[HSE06 ΔSCF] (100)-oriented orthorhombic Hf0.5Zr0.5O2 on amorphous SiO2, O atom (bonded to 1 Si at 1.63 Å, 1 Hf at 2.08 Å and 1 Zr at 2.34 Å; 3.2 Å from the defect's centre; at the interface) at an O vacancy with added F (charge 0; spin moment 1 μB; 0.7 Å into the orthorhombic Hf0.5Zr0.5O2 from the interface) in a stack (remark: atoms' shifts narrowly missed their lab check; one small model of the interface; the alloy is an ordered stand-in; the mean of any spin-split line): core-level O 1s binding-energy shift (relative to the mean line inside the orthorhombic Hf0.5Zr0.5O2 without the defect) = 0.28 eV
[RPBE ΔSCF on r²SCAN+rVV10 geometries] bare Co(0001) surface, O atom (bonded to C, and to 3 Co of the surface) of intact adsorbed CF3COOH, surface concentration Γ = 1.19 nm⁻² (remark: not checked against measurements): core-level O 1s binding-energy shift (relative to O bonded to C in gaseous CF3COOH, after adding the adsorbate-free surface's work function) = -3.37 eV
[HSE06 ΔSCF] Al2O3 on Ge(001), O atom (bonded to 2 Al at 1.88 to 1.93 Å and 1 Ge at 1.89 Å; 3.4 Å from the defect's centre; 1.2 Å into the amorphous Al2O3 from the interface) at a Ge dangling bond (backed by three Ge) with N in place of the Ge (charge 0; 1.1 Å into the Ge from the interface) in a stack (remark: atoms' shifts narrowly missed their lab check; one small model of the interface): core-level O 1s binding-energy shift (relative to the same atom without the defect) = -0.15 eV
[HSE06 ΔSCF] amorphous HfO2 on amorphous Al2O3, O atom (bonded to 3 Hf at 2.06 to 2.12 Å; 1.5 Å from the defect's centre; 5.9 Å into the amorphous HfO2 from the other interface) at interstitial H (charge +1; 4.7 Å into the amorphous HfO2 from the interface) in a stack (remark: atoms' shifts narrowly missed their lab check; one small model of the interface): core-level O 1s binding-energy shift (relative to the mean line inside the amorphous HfO2 without the defect) = 0.31 eV
[LAK ΔSCF on r²SCAN geometries] amorphous In-Ga-Zn oxide (In:Ga:Zn = 2:1:1), O atom (neighbours Ga at 1.83 Å (which has 4 O), In at 2.09 Å (5 O), In at 2.18 Å (6 O); 2.47 Å from the defect) at an O vacancy with one H 2.6 Å away (charge -1; as H on metal; the missing O was bonded to 3 In; the metals nearest to the vacant site are In at 1.7 Å, In at 1.8 Å, In at 2.3 Å, In at 3.1 Å and Ga at 3.4 Å) (remark: not checked against measurements; a learned potential made the glass; it may ionize in a larger cell; metals trap two of the electrons, and in HSE06 such forms are almost never as stable as charge +1; without the cell's charged background, about 0.2 eV higher per unit of positive charge): core-level O 1s binding-energy shift (relative to its element's mean in the defect-free film) = -0.49 eV
[RPBE ΔSCF on r²SCAN+rVV10 geometries] bare C54-TiSi2(001), O atom (in C3CoO3; bonded to C) of reacted Co(CO)3(NO) (split into C3CoO3 (on Si and Ti), N (on Si and Ti) and O (on Si and Ti)), coverage 0.64 per nm² (remark: not checked against measurements; the thin slab distorts; the surface is metastable, as it has a lower form; other products may be lower): core-level O 1s binding-energy shift (relative to O bonded to C in gaseous Co(CO)3(NO), after adding the adsorbate-free surface's work function) = -3.67 eV
[PBEsol ΔSCF on HSE06 geometries] 4H-SiC with a nitrided SiO2 dielectric on its polar faces, O atom (bonded to 2 Si at 1.60 to 1.71 Å with an angle of 128°; 2.2 Å from the defect's centre; 4.1 Å into the amorphous SiO2 from the interface at the Si face (0001) of 4H-SiC) at interstitial H (charge -1; 2.1 Å into the amorphous SiO2 from the interface at the Si face (0001) of 4H-SiC) in a stack (remark: atoms' shifts narrowly missed their lab check; one small model of the interface): core-level O 1s binding-energy shift (relative to the mean line inside the amorphous SiO2 without the defect) = -2.00 eV, initial-state part of the O 1s shift (relative to the mean line inside the amorphous SiO2 without the defect) = -1.67 eV, final-state (screening) part of the O 1s shift (relative to the mean line inside the amorphous SiO2 without the defect) = -0.33 eV
[r²SCAN ΔSCF] MgO (space group Fm-3m), F atom occupying an O lattice site adjacent to a Ga atom occupying a Mg lattice site, charge 0, atom: O with 1 Ga at 2.10 Å and 5 Mg at 2.11 to 2.14 Å, 2.1 Å from the defect (remark: such values missed their lab check): core-level O 1s binding-energy shift (relative to the perfect crystal) = -0.02 eV, initial-state part of the O 1s shift (relative to the perfect crystal) = 0.43 eV, final-state (screening) part of the O 1s shift (relative to the perfect crystal) = -0.45 eV
[LAK ΔSCF on r²SCAN geometries] amorphous indium gallium zinc oxide with an atomic ratio of In:Ga:Zn = 5:1:3, O atom (of a hydroxyl; neighbours Zn at 2.20 Å (which has 5 O), In at 2.25 Å (6 O), In at 2.32 Å (5 O), In at 2.46 Å (6 O); H at 0.975 Å; 0.98 Å from the defect) at interstitial H (charge +1; as a hydroxyl; nearest metals Zn at 2.6 Å, In at 2.6 Å, In at 2.7 Å, In at 2.7 Å and In at 2.8 Å) (remark: a learned potential made the glass; without the cell's charged background, about 0.2 eV higher per unit of positive charge): core-level O 1s binding-energy shift (relative to its element's mean in the defect-free film) = 1.71 eV
[r²SCAN ΔSCF] am-Ga2O3, O atom (of a hydroxyl; neighbours Ga at 1.86 Å (which has 4 O), Ga at 1.97 Å (5 O); H at 0.968 Å; 0.97 Å from the defect) at interstitial H (charge -1; as a hydroxyl; nearest metals Ga at 2.4 Å, Ga at 2.4 Å, Ga at 2.9 Å, Ga at 3.3 Å and Ga at 3.4 Å) (remark: a learned potential made the glass; metals trap two of the electrons; includes a lasting rearrangement of the glass; without the cell's charged background, about 0.2 eV higher per unit of positive charge): core-level O 1s binding-energy shift (relative to its element's mean in the defect-free film) = 1.79 eV
[PBEsol ΔSCF on HSE06 geometries] amorphous HfO2 on amorphous InGa3Zn2O8, O atom (bonded to 1 H at 1.00 Å, 1 Ga at 1.88 Å and 1 In at 2.12 Å; bonded to the added H; 2.5 Å into the amorphous InGa3Zn2O8 from the interface) at a Ga vacancy with added 2 H (charge -1; 2.9 Å into the amorphous InGa3Zn2O8 from the interface) in a stack (remark: atoms' shifts narrowly missed their lab check; one small model of the interface; includes a wider rearrangement of the stack): core-level O 1s binding-energy shift (relative to the same atom without the defect) = 1.18 eV, initial-state part of the O 1s shift (relative to the same atom without the defect) = 0.68 eV, final-state (screening) part of the O 1s shift (relative to the same atom without the defect) = 0.50 eV
[r²SCAN ΔSCF on HSE06 geometries] amorphous In3GaZn2O8 capped with amorphous HfO2, O atom (bonded to 2 Zn at 1.97 to 2.04 Å, 1 Hf at 2.09 Å and 1 In at 2.17 Å; 2.1 Å from the defect's centre; 1.2 Å into the amorphous In3GaZn2O8 from the interface) at an O vacancy with added NH (charge +6; 0.7 Å into the amorphous In3GaZn2O8 from the interface) in a stack (remark: atoms' shifts narrowly missed their lab check; one small model of the interface; includes a wider rearrangement of the stack; atoms move off their sites; the passivant doesn't stay bonded at the defect; a lower structure may be missing): core-level O 1s binding-energy shift (relative to the mean line inside the amorphous In3GaZn2O8 without the defect) = 0.39 eV
[LAK ΔSCF on r²SCAN geometries] amorphous indium gallium zinc oxide with an atomic ratio of In:Ga:Zn = 2:3:1, O atom (neighbours In at 2.04 Å (which has 5 O), In at 2.10 Å (6 O), In at 2.34 Å (4 O); 1.99 Å from the defect) at an O vacancy holding one H (charge -1; as H on metal; the missing O was bonded to 3 In and 1 Ga; nearest metals Ga at 2.0 Å, In at 2.3 Å, In at 2.3 Å, In at 2.4 Å and Ga at 2.8 Å) (remark: not checked against measurements; a learned potential made the glass; it may ionize in a larger cell; metals trap two of the electrons, and in HSE06 such forms are almost never as stable as charge +1; includes a lasting rearrangement of the glass; without the cell's charged background, about 0.2 eV higher per unit of positive charge): core-level O 1s binding-energy shift (relative to its element's mean in the defect-free film) = -1.27 eV
[HSE06 ΔSCF on r²SCAN+rVV10 geometries] clean monoclinic HfO2(001) surface, O atom (bonded to C; 3.0 Å above the adsorbate-free surface's top heavy atom; one of 3 alike) of intact adsorbed Mo(CO)6, surface concentration Γ = 0.95 nm⁻² (remark: not checked against measurements; the surface is metastable, as it has a lower form; a bond of the surface opens): core-level O 1s binding-energy shift (relative to O bonded to C in gaseous hexacarbonylmolybdenum) = -1.39 eV
[r²SCAN ΔSCF] amorphous In-Zn oxide (In:Zn = 2:1), O atom (neighbours In at 2.08 Å (which has 6 O), In at 2.12 Å (5 O), In at 2.14 Å (5 O)), defect-free, quenched sample 4 (remark: not checked against measurements; a learned potential made the glass): core-level O 1s binding-energy shift (relative to its element's mean in the defect-free film) = -0.65 eV
[HSE06 ΔSCF] amorphous InGa3Zn2O8 capped with amorphous Al2O3, O atom (bonded to 3 Al at 1.75 to 1.96 Å; 2.3 Å from the defect's centre; 5.4 Å into the amorphous Al2O3 from the other interface) at an O vacancy (charge +2; 5.2 Å into the amorphous Al2O3 from the interface) in a stack (remark: atoms' shifts narrowly missed their lab check; one small model of the interface): core-level O 1s binding-energy shift (relative to the same atom without the defect) = 0.97 eV
[r²SCAN ΔSCF on r²SCAN+rVV10 geometries] bare Cu(111) surface, O atom (bonded to C and Si, and to Cu of the surface; one of 2 alike) of intact adsorbed Si(OMe)4, surface concentration Γ = 1.14 nm⁻² (remark: not checked against measurements): core-level O 1s binding-energy shift (relative to O bonded to C and Si in gaseous Si(OMe)4, after adding the adsorbate-free surface's work function) = -0.18 eV, initial-state part of the O 1s shift (relative to O bonded to C and Si in gaseous Si(OMe)4, after adding the adsorbate-free surface's work function) = 2.15 eV, final-state (screening) part of the O 1s shift (relative to O bonded to C and Si in gaseous Si(OMe)4, after adding the adsorbate-free surface's work function) = -2.33 eV
[r²SCAN ΔSCF] Ga-Zn-O in the amorphous phase (Ga:Zn at. ratio 1:5), O atom (neighbours Ga at 1.92 Å (which has 4 O), Zn at 1.97 Å (4 O), Zn at 2.05 Å (4 O), Zn at 2.13 Å (3 O); 2.51 Å from the defect) at an O vacancy holding one H (charge -1; as H on metal; the missing O was bonded to 1 Ga and 3 Zn; nearest metals Ga at 1.6 Å, Zn at 1.8 Å, Zn at 2.1 Å, Zn at 2.7 Å and Ga at 3.2 Å) (remark: not checked against measurements; a learned potential made the glass; metals trap two of the electrons, and in HSE06 such forms are almost never as stable as charge +1; without the cell's charged background, about 0.2 eV higher per unit of positive charge): core-level O 1s binding-energy shift (relative to its element's mean in the defect-free film) = 0.24 eV
[HSE06 ΔSCF on r²SCAN+rVV10 geometries] clean monoclinic ZrO2(-111) surface, O atom (bonded to Mo) of intact adsorbed MoOCl4, surface concentration Γ = 0.75 nm⁻² (remark: not checked against measurements; partly dissociated, with a bond stretched by over 18%): core-level O 1s binding-energy shift (relative to O bonded to Mo in gaseous MoOCl4) = -2.44 eV
[r²SCAN ΔSCF on HSE06 geometries] amorphous InGaZn4O7 capped with amorphous HfO2, O atom (bonded to 1 H at 1.02 Å, 1 Ga at 1.84 Å and 1 Hf at 2.15 Å; bonded to the added H; at the interface) at an O vacancy with added 2 H (charge +4; 1.8 Å into the amorphous HfO2 from the interface) in a stack (remark: atoms' shifts narrowly missed their lab check; one small model of the interface; includes a wider rearrangement of the stack; the passivant doesn't stay bonded at the defect): core-level O 1s binding-energy shift (relative to the mean line inside the atom's own layer without the defect) = 2.45 eV
[HSE06 ΔSCF] amorphous Al2O3 film on a β-Ga2O3(-201) substrate, O atom (bonded to 2 Al at 1.83 to 1.85 Å and 1 Ga at 2.02 Å; 4.4 Å from the defect's centre; 1.0 Å into the amorphous Al2O3 from the interface) at an O vacancy (charge +2; 0.8 Å into the β-Ga2O3 from the interface) in a stack (remark: atoms' shifts narrowly missed their lab check; one small model of the interface; the glass has partly ordered; includes a wider rearrangement of the stack): core-level O 1s binding-energy shift (relative to the same atom without the defect) = 1.15 eV
[r²SCAN ΔSCF] In-Ga-O in the amorphous phase (In:Ga at. ratio 1:5), O atom (of a hydroxyl; neighbours Ga at 2.00 Å (which has 5 O), In at 2.22 Å (6 O), In at 2.32 Å (5 O); H at 0.991 Å; 0.99 Å from the defect) at interstitial H (charge +1; as a hydroxyl; nearest metals Ga at 2.5 Å, Ga at 2.6 Å, In at 2.8 Å, Ga at 2.8 Å and In at 2.9 Å) (remark: a learned potential made the glass; without the cell's charged background, about 0.2 eV higher per unit of positive charge): core-level O 1s binding-energy shift (relative to its element's mean in the defect-free film) = 1.01 eV
[HSE06 ΔSCF on r²SCAN geometries] HfZrO4 (space group Pc), Ta atom occupying a Hf lattice site adjacent to H at an interstitial site, polar orthorhombic phase, Hf and Zr in alternate (001) planes, charge 0, atom: O with 1 Ta at 2.06 Å, 1 Hf at 2.08 Å and 1 Zr at 2.14 Å, 2.1 Å from the defect (remark: such values missed their lab check): core-level O 1s binding-energy shift (relative to the same site in the perfect crystal) = 0.42 eV, core-level O 1s binding-energy shift (relative to the mean over O's sites in the perfect crystal) = 0.18 eV
[r²SCAN ΔSCF on HSE06 geometries] Al2O3 on Al0.25Ga0.75N(0001), O atom (bonded to 4 Al at 1.83 to 1.98 Å; 2.4 Å from the defect's centre; 2.7 Å into the amorphous Al2O3 from the interface at the Ga face (0001) of Al0.25Ga0.75N) at an O vacancy with added F (charge +1; 0.8 Å into the amorphous Al2O3 from the interface at the Ga face (0001) of Al0.25Ga0.75N) in a stack (remark: atoms' shifts narrowly missed their lab check; one small model of the interface; the glass has partly ordered): core-level O 1s binding-energy shift (relative to the mean line inside the amorphous Al2O3 without the defect) = 1.35 eV
[PBEsol ΔSCF on r²SCAN geometries] HfSiO4 (space group I41/amd), F on O's site next to Si on Hf's site, charge -1, atom: O with 2 Si at 1.63 to 1.90 Å and 1 Hf at 2.23 Å, 1.9 Å from the defect (remark: such values missed their lab check): core-level O 1s binding-energy shift (relative to the perfect crystal) = -0.33 eV
[LAK ΔSCF on r²SCAN geometries] In-Zn-O in the amorphous phase (In:Zn at. ratio 1:1), O atom (neighbours Zn at 1.97 Å (which has 4 O), In at 2.11 Å (5 O), In at 2.18 Å (6 O), In at 2.61 Å (4 O); 2.88 Å from the defect) at an O vacancy with one H 2.0 Å away (charge -1; as H on metal; the missing O was bonded to 1 In and 3 Zn; the metals nearest to the vacant site are In at 1.6 Å, Zn at 1.9 Å, Zn at 2.1 Å, Zn at 2.6 Å and Zn at 3.3 Å) (remark: not checked against measurements; a learned potential made the glass; it may ionize in a larger cell; metals trap two of the electrons, and in HSE06 such forms are almost never as stable as charge +1; without the cell's charged background, about 0.2 eV higher per unit of positive charge): core-level O 1s binding-energy shift (relative to its element's mean in the defect-free film) = -0.21 eV
[r²SCAN ΔSCF on HSE06 geometries] SiO2 on strained Si0.5Ge0.5(001) lattice-matched in plane to Si, O atom (bonded to 2 Si at 1.63 to 1.64 Å with an angle of 132°; 2.5 Å from the defect's centre; 2.8 Å into the amorphous SiO2 from the interface) at an O vacancy (charge 0; 2.7 Å into the amorphous SiO2 from the interface) in a stack (remark: atoms' shifts narrowly missed their lab check; one small model of the interface; the alloy is an ordered stand-in): core-level O 1s binding-energy shift (relative to the same atom without the defect) = -0.31 eV
[r²SCAN ΔSCF] In-Ga-O in the amorphous phase (In:Ga at. ratio 1:1), O atom (neighbours Ga at 1.79 Å (which has 4 O), In at 2.11 Å (5 O), In at 2.12 Å (6 O)), non-defective cell, melt-quench realization 5 (remark: not checked against measurements; a learned potential made the glass): core-level O 1s binding-energy shift (relative to its element's mean in the defect-free film) = -0.13 eV
[HSE06 ΔSCF on r²SCAN geometries] amorphous indium gallium zinc oxide with an atomic ratio of In:Ga:Zn = 4:1:1, O atom (neighbours In at 2.02 Å (which has 5 O), In at 2.03 Å (6 O), Zn at 2.09 Å (5 O); 3.99 Å from the defect) at an O vacancy (charge +2; the missing O was bonded to 4 In; nearest metals In at 2.0 Å, In at 2.6 Å, In at 2.6 Å, In at 2.7 Å and In at 3.6 Å) (remark: not checked against measurements; a learned potential made the glass; includes a lasting rearrangement of the glass; without the cell's charged background, about 0.2 eV higher per unit of positive charge): core-level O 1s binding-energy shift (relative to its element's mean in the defect-free film) = -0.76 eV
[HSE06 ΔSCF] HfO2/SiO2 on Si(001), O atom (bonded to 1 Si at 1.56 Å and 1 Hf at 2.01 Å with an angle of 126°; 5.9 Å from the defect's centre; 0.1 Å into the amorphous HfO2 from the SiO2/HfO2 interface nearest the channel's upper face) at an O vacancy (charge 0; 0.9 Å into the amorphous SiO2 from the SiO2/HfO2 interface nearest the channel's upper face) in a stack (remark: atoms' shifts narrowly missed their lab check; one small model of the interface; includes a wider rearrangement of the stack; its carriers may lie in a trap of the stack's own; atoms move off their sites; a lower structure may be missing): core-level O 1s binding-energy shift (relative to the same atom without the defect) = 0.04 eV
[HSE06 ΔSCF on r²SCAN+rVV10 geometries] bare hexagonal La2O3(0001), surface O atom (bonded to H and 3 La; donating an H bond to Br; 0.4 Å above the adsorbate-free surface's top heavy atom) beside reacted HBr (split into Br (on La) and H (on O)), coverage 0.83 per nm² (remark: its lab check passed, but had no case like this; the substrate's O line converged slowly; other products may be lower; a little less sure, as it converged slowly): core-level O 1s binding-energy shift (relative to the substrate's own line) = 2.58 eV
[HSE06 ΔSCF on r²SCAN geometries] amorphous Ga-Zn oxide (Ga:Zn = 1:2), O atom (neighbours Zn at 1.88 Å (which has 4 O), Zn at 1.89 Å (3 O), Zn at 1.91 Å (4 O); 3.21 Å from the defect) at an O vacancy (charge 0; the missing O was bonded to 1 Ga and 3 Zn; nearest metals Zn at 1.6 Å, Zn at 1.7 Å, Ga at 1.8 Å, Zn at 2.3 Å and Zn at 3.5 Å) (remark: not checked against measurements; a learned potential made the glass): core-level O 1s binding-energy shift (relative to its element's mean in the defect-free film) = -0.80 eV